O interstitial in the interfacial region of Al$_{2}$O$_{3}$ on As-terminated (001) In$_{0.5}$Ga$_{0.5}$As, 2.9 Å into the amorphous Al2O3 from interface 1, the upper As-terminated (001) face of In0.5Ga0.5As against Al2O3, bonded to 3 Al at charge -2 by HSE06 (remark: one site in one model; shallow levels aren't counted; includes a wider rearrangement of the stack; the defect moves or rebonds away from this site) → charge state stable throughout the band gap of In$_{0.5}$Ga$_{0.5}$As -2 e